Calculated properties

HSE06//r²SCAN+rVV10 predicts that amorphous HfO2 with 5.0 HBr nm⁻² adsorbed on the clean surface (1.20 nm² slab cell) (remark: a rebuilt layer, which a real surface needn't reach; one patch of a glass that a learned potential made) has a vacuum potential energy step change from the unmodified surface, relative to the deep-slab potential of 0.90 eV.
rev-vdW-DF2//r²SCAN+rVV10 predicts that OH-terminated a-Al2O3 with 7.2 HF/nm² adsorbed (rearranged structure) (1.11 nm² slab cell) (remark: a rebuilt layer, which a real surface needn't reach; one patch of a glass that a learned potential made) has a vacuum potential energy step change from the unmodified surface, relative to the deep-slab potential of 1.54 eV.
RPBE//r²SCAN+rVV10 gives Si(100)-(2×1) slab, one OH plus one H per dimer, every OH on the same row side, after F substitution of 0.8 OH per square nanometre (1.18 nm² slab cell) (remark: r2SCAN+rVV10 missed its lab check on level shifts) a vacuum potential energy step change from the unmodified surface, relative to the deep-slab potential of 0.24 eV.
rev-vdW-DF2//r²SCAN+rVV10 gives α-cristobalite SiO2(101) carrying 4.9 Q3 silanols per nm², with 0.6 OH per nm² exchanged for Cl (1.63 nm² slab cell) a vacuum potential energy step change from the unmodified surface, relative to the deep-slab potential of 0.07 eV.